DFT results

Q: What does LAK on r2SCAN geometries give for InGaZnO4 (R3m) with Ta on 4% of the Ga sites (4.9×10²⁰ cm⁻³) (crystal with Ga and Zn in separate layers, periodic array of neutral dopants, at the undoped r2SCAN lattice, no spin-orbit coupling) (remark: not checked against measurements)?
A: The mean energy of the second-lowest Ta d level in the conduction band relative to the VBM is 4.42 eV, the bottom of the second-lowest Ta d level in the conduction band above the valence band edge is 4.37 eV, the E_top of the second-lowest Ta d conduction-band level − E_VBM is 4.47 eV, the occupation of the second Ta d level from the bottom within the conduction band is 0.0 % and the share on Ta of the second-lowest Ta d level in the conduction band is 48 %.